Crystal  Space group  Theory  Shear modulus of elasticity [GPa]  Modulus of elasticity [GPa]
tetragonal HfBeGa2  P4/mmm  PBEsol  90  218
triclinic KNaSb2Se4  P1  r2SCAN+rVV10  7  19
tetragonal MgZnS2  I-42d  r²SCAN  27  71
Ti9Si7  I-42m  PBEsol  77  197
Fe3NiP10S2  P-1  PBEsol  120  287
Sr3Mg2CdZn3Sb6  P31m  r²SCAN  25  64
rhombohedral As2Te2Se  R-3m  r2SCAN+D4  22  53
monoclinic GaAl3P4  Cm  r2SCAN+rVV10  51  129
monoclinic AlS  P2/m  r²SCAN  16  42
tetragonal NaSr2MgRe2O9  P4/mmm  r²SCAN  89  224
tetragonal Ag2Zn2Se3  I-4m2  r2SCAN+rVV10  21  58
orthorhombic SrRhAl3Si3  Pmm2  r²SCAN  50  128
Be2SiTe4  I-42m  r2SCAN+rVV10  14  34
tetragonal SrRu2As2  I4/mmm  r²SCAN  43  110
trigonal PmCu2BS4  P3121  r²SCAN  47  121
Mn7FeNO17  P1  r2SCAN+U  51  136